| formula | space group | case | method | remark | result |
|---|---|---|---|---|---|
| BiFeCu | #129 | uniaxial strain ε = -0.8% along [001] | DFT (PBEsol) | - | atomic volume 16.7 Å³ per atom |
| TiCo2CuAlGa | Pmm2 | Pmm2 order with 50% unlike pairs | DFT (r2SCAN) | - | atomic volume 12.4 Å³ per atom |
| IrSbTe | Pmn21 | on the lattice of IrAsTe | DFT (r2SCAN) | - | Voigt–Reuss–Hill shear modulus 90.71 GPa; VRH-averaged elastic modulus E 239.1 GPa; ν_VRH 0.318; polycrystalline P-wave velocity 5.361 km/s; aggregate shear-wave velocity VS 2.770 km/s |
| MnIr8 | I4/mmm | - | DFT (r2SCAN) | - | near-Fermi-level density of states (DOS, window half-width ≈ 0.2 eV) 0.789 states/eV per atom; spin polarization near the Fermi level 3.44 %; Voigt–Reuss–Hill shear modulus 210.9 GPa; VRH-averaged elastic modulus E 521.6 GPa; C11 634.3 GPa; C12 132.2 GPa |
| NbTa3Cs4O12 | #229 | - | SevenNet-0 (machine-learned potential) | - | bulk elastic modulus 175 GPa |
| Fe2CeBaO6 | #123 | - | optB86b-vdW+SOC | doubtful | largest local spin magnetic moment μ_spin 2.458 Bohr magnetons |
| GaKGeO4 | #82 | - | DD-RSH-CAM | - | theoretical energy gap 7.75 eV |
| chalcopyrite MgGeAs2 | - | - | MACE-MPA-0 (machine-learned potential) | - | atomic volume 25.6 Å³ per atom |
| MnCuRbTe2 | #119 | - | SCAN+rVV10 | - | theoretical energy gap 0.63 eV |
| Pt3CoLa2Ge4 | #115 | spin-unpolarized | DFT (r2SCAN) | - | theoretical energy gap 0.00 eV |
| ZrAuPO5 | #15 | - | DFT (PBEsol) | - | atomic volume 13.9 Å³ per atom |
| In2F3 | #12 | -0.75% equibiaxial strain in (001) | hybrid DFT (HSE06) | - | largest F–ligand distance in the first coordination shell 2.882 Å; strain along the (001) plane normal 0.773 % |